Calculated properties

| Compound | Symmetry | Case | Functional | mh* (G0W0, lightest direction) [m_0] | G0W0 hole effective mass along the heaviest direction [m_0] | Assured hole density-of-states effective mass (G0W0) [m_0] | G0W0 Fermi surface complexity factor for holes | Assured Fermi surface complexity factor for holes from G0W0 |
|---|---|---|---|---|---|---|---|---|
| LuOI | P4/nmm, No. 129 | start: r²SCAN, carriers: holes | G0W0 from r2SCAN | 0.62 | 1.64 | 0.81 | 1.3 | 1.1 |